Computed values

formula; case; theory; remark; minimum C(molecule)–Ti(surface) distance [angstrom]; Δz of the precursor's Mo from the undisturbed layer's top heavy atom, positive above it [angstrom]; net Bader charge of the adsorbed molecule [e]
clean (100)-oriented TiN surface; "Mo(C6H6)2 adsorbed on a full inhibitor layer of bis(dimethylamino)dimethylsilane (bound by SiMe2(NMe2)2 → SiC4H12N* + C2H6N*; 1.1 per nm²), less one molecule per cell,, A = 1.78 nm² per cell"; r²SCAN+rVV10; its electronic state is in doubt; 3.06; 1.7; -0.06